First-principles data

r2SCAN run on HfCoNiSi3 (R3m, #160), Au_{Ni}, 1 of 4 replaced finished: substitutional energy = 1.06 eV